Computed values

| Crystal | Space group | System | Functional | Surface energy σ [J/m²] |
|---|---|---|---|---|
| orthorhombic O5SiTl2 | Pnnm | (110) surface plane | r2SCAN meta-GGA | 0.60 |
| triclinic Al5GaS12Zn4 | P1 | (001) surface plane | r2SCAN meta-GGA | 0.51 |